First-principles data

CoScF6 (space group R-3)
functional: PBE0
E_form: -3.22 eV/atom

Ta3S4 (space group P63/mmc)
functional: r2SCAN+rVV10
E_form: -1.12 eV/atom

CuNi5P (space group P4/mmm)
functional: r²SCAN
E_form: -0.19 eV/atom

VTiLiO4 (space group Imma)
functional: r2SCAN+U
E_form: -2.84 eV/atom

LuLi3F6 (space group Pmn2_1)
functional: r²SCAN
E_form: -3.62 eV/atom

PtMgO3 (space group Fddd)
functional: r2SCAN+U
E_form: -1.58 eV/atom

Ag2Fe4Se2S5 (space group C2)
functional: r²SCAN
E_form: -0.41 eV/atom

FeTlO2 (space group R-3c)
functional: r2SCAN+U
E_form: -1.35 eV/atom

RhMoGeAs (space group Pmn2_1)
functional: r²SCAN
E_form: -0.26 eV/atom

Sc2CdTe4 (space group Fd-3m)
functional: r2SCAN+rVV10
E_form: -1.17 eV/atom

Co3MnLu2 (space group R-3m)
functional: r²SCAN
E_form: -0.21 eV/atom

PdSrH3 (space group Pm-3m)
functional: GGA-PBE
E_form: -0.51 eV/atom

GaTaF6 (space group R-3)
functional: r2SCAN+U
E_form: -3.06 eV/atom

Ir2ThSi2 (space group I4/mmm)
functional: r²SCAN
E_form: -1.13 eV/atom

SrZnOSe (space group P63mc)
functional: r2SCANh
E_form: -2.03 eV/atom

CsBaNbO4 (space group P-3m1)
functional: GGA-PBE
E_form: -2.61 eV/atom

Tl3AsS3 (space group R3m)
functional: r2SCAN+rVV10
E_form: -0.39 eV/atom

AgCuO2 (space group C2/m)
functional: HSE
E_form: -0.27 eV/atom

KGeP (space group P63mc)
functional: r2SCAN+rVV10
E_form: -0.39 eV/atom

SrThI6 (space group P-31c)
functional: r2SCAN+rVV10
E_form: -1.56 eV/atom

V2CCl2 (space group P-3m1)
functional: r2SCAN+rVV10
E_form: -1.16 eV/atom

Zn4CsP3 (space group P4/mmm)
functional: r²SCAN
E_form: -0.42 eV/atom

TiRhAl (space group Pnma), no spin
functional: r²SCAN
E_form: -0.84 eV/atom

NiMgGe2O6 (space group C2/c)
functional: r2SCAN+U
E_form: -2.05 eV/atom